Computed values

r2SCAN on HSE06 geometries run on zinc-blende Si0.5Ge0.5, substitutional boron on the germanium site paired with the fluorine interstitial, ordered alloy phase, net charge -1, electron spin 1/2, defect symmetry ≈ Cs (remark: this charge is never the stable one; probably depends on the cell's size) finished: net unpaired spin on all boron atoms combined = 0.00 electrons, net unpaired spin on all fluorine atoms combined = 0.04 electrons, net unpaired spin on all germanium atoms combined = 0.56 electrons, net unpaired spin on all silicon atoms combined = 0.41 electrons
PBEsol on HSE06 geometries run on h-BN (P63/mmc), B on N's site next to Mg on B's site, at the measured lattice, charge 0, spin 1/2, about C1 symmetry finished: net unpaired spin on all boron atoms combined = 0.69 electrons, net unpaired spin on all magnesium atoms combined = 0.07 electrons, net unpaired spin on all nitrogen atoms combined = 0.24 electrons
r2SCAN on HSE06 geometries run on HfSiO4 (I4_1/amd), substitutional boron on the silicon site paired with a missing oxygen atom, spin-1/2 center with charge +2, near-Cs symmetry finished: net unpaired spin on all boron atoms combined = -0.02 electrons, net unpaired spin on all hafnium atoms combined = -0.01 electrons, net unpaired spin on all oxygen atoms combined = 1.03 electrons, net unpaired spin on all silicon atoms combined = 0.00 electrons
DFT-HSE06 run on 4H-SiC (P6_3mc), substitutional boron on the silicon site paired with substitutional magnesium on the silicon site, 4H polytype, charge state -2, S = 1/2, both on quasi-cubic Si sites, approximately C1 symmetry finished: net unpaired spin on all boron atoms combined = -0.01 electrons, net unpaired spin on all carbon atoms combined = 0.90 electrons, net unpaired spin on all magnesium atoms combined = 0.06 electrons, net unpaired spin on all silicon atoms combined = 0.04 electrons
PBEsol on HSE06 geometries run on α-quartz SiO2 (P3_221), substitutional boron on the silicon site paired with the lithium interstitial, q = +1, S = 1/2, approximately C1 symmetry finished: net unpaired spin on all boron atoms combined = 0.00 electrons, net unpaired spin on all lithium atoms combined = 0.00 electrons, net unpaired spin on all oxygen atoms combined = 1.01 electrons, net unpaired spin on all silicon atoms combined = -0.01 electrons